Simulation summary

Task: estimate the r2SCAN+rVV10 result for the reaction O-Hf(NEtMe)3* → O-Hf(NEtMe)(NMeCHMe)* + HNEtMe (hydrogen transfer between ligands; following O-H* + Hf(NEtMe)4 → O-Hf(NEtMe)3* + HNEtMe; the grafted Hf is bonded to one O and one OH of the surface) on α-cristobalite SiO2(101) with single silanols (one OH per surface Si) at 4.9 per nm² (1.63 nm² slab cell).
Answer: d(H–N) at the TS (bond formed) 1.31 Å, d(Hf–C) at the TS (bond formed) 2.36 Å, TS bond length of the C–H bond that is cleaved 1.48 Å, TS bond length of the Hf–N bond that is cleaved 2.22 Å and minimum possible magnitude of the imaginary frequency at the saddle point 1312 cm⁻¹

Task: estimate the r2SCAN+rVV10 result for the reaction N-H* + Hf(NEt2)4 → N-Hf(NEt2)3* + HNEt2 (first ligand exchange) on β-phase Si3N4(0001) with surface group densities of 6.0 nm⁻² (NH2) and 6.0 nm⁻² (NH) (1.50 nm² slab cell).
Answer: d(H–N) at the TS (bond formed) 1.26 Å, d(Hf–N) at the TS (bond formed) 2.47 Å, TS bond length of the N–H bond that is cleaved 1.35 Å, TS bond length of the Hf–N bond that is cleaved 2.28 Å and minimum possible magnitude of the imaginary frequency at the saddle point 1049 cm⁻¹

Task: estimate the r2SCAN+rVV10 result for the reaction O-Zr(NMe2)3* + H2O → O-Zr(NMe2)2(OH)* + HNMe2 (co-reactant's ligand exchange; following O-H* + Zr(NMe2)4 → O-Zr(NMe2)3* + HNMe2; the grafted Zr is bonded to two O of the surface) on hydroxylated m-ZrO2(-111) with 4.5 bridging OH groups per nm² (1.33 nm² slab cell).
Answer: d(H–N) at the TS (bond formed) 1.43 Å, d(Zr–O) at the TS (bond formed) 2.36 Å, TS bond length of the O–H bond that is cleaved 1.10 Å, TS bond length of the Zr–N bond that is cleaved 2.28 Å and minimum possible magnitude of the imaginary frequency at the saddle point 353 cm⁻¹

Q: What does r2SCAN+rVV10 give for the reaction HfCp2Me2 → C12H15Hf* + H* (by C-H scission, with the H going to the surface's N; HfCp2Me2 = bis(cyclopentadienyl)dimethylhafnium) on bare TiN(100) (1.16 nm² cell)?
A: The dTS(H–N) of the bond formed in the reaction is 1.30 Å, the dTS(C–H) of the bond cleaved in the reaction is 1.39 Å and the lower bound on the saddle-point imaginary frequency is 1186 cm⁻¹.

Task: estimate the r2SCAN+rVV10 result for the reaction N-H* + SiMe3(NMe2) → N-SiMe3* + HNMe2 (SiMe3(NMe2) = (dimethylamino)trimethylsilane) on Si(100)(2×1) saturated with one NH2/H pair per dimer (all NH2 on one side of the row) (lateral cell area: 1.18 nm²).
Answer: dTS(H–N) of the bond formed in the reaction 1.08 Å, dTS(Si–N) of the bond formed in the reaction 2.42 Å, dTS(N–H) of the bond cleaved in the reaction 1.65 Å, dTS(Si–N) of the bond cleaved in the reaction 1.89 Å, lower bound on the saddle-point imaginary frequency 160 cm⁻¹ and zero-point energy correction to the transition-state energy relative to the separated reactants 0.05 eV

Q: What does r2SCAN+rVV10 give for the reaction O-Hf(NEtMe)3* + H2O → O-Hf(NEtMe)2(OH)* + HNEtMe (co-reactant's ligand exchange; following O-H* + Hf(NEtMe)4 → O-Hf(NEtMe)3* + HNEtMe; the grafted Hf is bonded to two O and one OH of the surface) on hydroxylated monoclinic HfO2(001), with 7.6 bridging OH per nm² (1.06 nm² cell)?
A: The d(H–N) at the TS (bond formed) is 1.52 Å, the d(Hf–O) at the TS (bond formed) is 2.26 Å, the TS bond length of the O–H bond that is cleaved is 1.08 Å, the TS bond length of the Hf–N bond that is cleaved is 2.24 Å and the minimum possible magnitude of the imaginary frequency at the saddle point is 272 cm⁻¹.